DFT results

We ran DFT (PBEsol) on CdZn₄Se₃Te₂ in No. 8 (ε_biax = +1.6% in the (001) plane, all other strains zero) (remark: doubtful) and found that its hole mass (harmonic mean over directions) is 0.180 m_e.